- CH₂C(C)O on the (0001) surface of ruthenium: RPBE//rev-vdW-DF2 (remark: the same calculation in rev-vdW-DF2 missed its lab check) formation energy relative to CH₄(g), H₂O(g) and H₂(g) 4.55 eV
- +2 charge state of the peroxide created when holes self-trap in an amorphous InGaZnO₄ model cooled at 270 K/ps, on atoms within a few Å of an O site at the top of the valence band, originally bonded to Zn at 1.84 Å, Ga at 1.89 Å, Zn at 1.92 Å, Fermi level at the conduction band minimum, against the perfect film: HSE06 (remark: a learned potential made the glass; not checked against measurements, and a related check on crystals missed; one site in one model) ΔEf (charge +2) 3.29 eV
- MoCl₂ adsorbed on N-precovered Mo(110) with 7.1 N atoms per nm², surface cell area 1.12 nm²: rev-vdW-DF2 (remark: this method missed its lab check on clean surfaces; the layer rearranges into a higher form than its reference, and a lower one may exist) ΔEf (vs. Mo(s), HCl(g), H₂(g)) -2.27 eV, ΔE_ads relative to the clean surface (positive = weaker adsorption) 0.65 eV
- SiCl adsorbed on Si-precovered Rh(211) with 23.4 Si atoms per nm², surface cell area 1.07 nm²: optB88-vdW//rev-vdW-DF2 (remark: the same calculation in rev-vdW-DF2 missed its lab check on clean surfaces; the surface itself rearranges; the layer rearranges into a lower form than its reference; an adsorbed state may be short-lived) formation energy relative to SiH₄(g), HCl(g) and H₂(g) 2.02 eV, ΔE_ads relative to the clean surface (positive = weaker adsorption) 5.54 eV